DFT results

## monoclinic MoW3Ge2Si6 (space group Pm, no. 6), +2% [010] uniaxial strain
PBEsol results
volume: 14 Å³/atom

## Ni5In3 (space group Cmmm)
PBEsol results
energy of formation: -0.1 eV/atom

## C18H8S4 (space group P21/c)
DSH results
theoretical smallest direct gap: 3.542 eV

## trigonal U2SbN2 (space group P-3m1, no. 164)
HSE06 results
theoretical band gap: 0.0 eV

## tetragonal ordered Hf0.2Zr0.8N (space group I4/mmm, no. 139), +2.25% isotropic strain within the (110) plane
LDA (VWN) results
density of states within about 0.2 eV of the Fermi level: 0.337 states/eV per atom

## orthorhombic NiPdFe (space group Ama2, no. 40)
PBEsol results
volume: 12 Å³/atom

## tetragonal Ca2KCsP2 (space group P4mm, no. 99)
r²SCAN results
mean electron mass: 0.32 m_e

## orthorhombic SnIrHf (space group Pnma, no. 62)
r²SCAN results
theoretical band gap: 0.0 eV

## trigonal Al6Cu2CoIr (space group P3m1, no. 156)
HSEsol results
density of states within about 0.4 eV of the Fermi level: 0.205 states/eV per atom

## hexagonal CrNb3 (space group P63/mmc, no. 194)
AM05 results
density of states within about 0.4 eV of the Fermi level: 0.896 states/eV per atom

## triclinic C7H7N5O2S (space group P-1, no. 2), under 3 GPa
HSE06+D3(BJ) results
theoretical band gap: 4.6 eV

## orthorhombic Al6Ru5Pt (space group Cmmm, no. 65), same cell size and shape as PtNi5Al6
LDA results
density of states within about 0.4 eV of the Fermi level: 0.511 states/eV per atom

## tetragonal CO2 (carbon dioxide) (space group P42/mnm, no. 136), under 8 GPa
HSE06+D3 results
median energy of the optical transitions: 11.89 eV

## Co2Pd3Ni4 (space group C2/m)
PET-OMat-S (machine-learned potential) results
shear modulus (Hill average): 73.88 GPa
Young's modulus (Hill average): 194.8 GPa
Poisson's ratio (Hill average): 0.318
longitudinal speed of sound in a polycrystal: 5.269 km/s
transverse speed of sound in a polycrystal: 2.722 km/s
elastic Debye temperature: 391.6 K

## tetragonal Fe5Nb4Sc (space group P4/mmm, no. 123)
PBEsol results
density of states within about 0.2 eV of the Fermi level: 0.825 states/eV per atom
spin polarisation near the Fermi level: 62.31 %
largest spin moment on one atom: 1.175 μB

## rhombohedral ordered Sn0.6Si0.4 (space group R-3m, no. 166), under 0.5 GPa
r²SCAN results
density of states within about 0.2 eV of the Fermi level: 0.029 states/eV per atom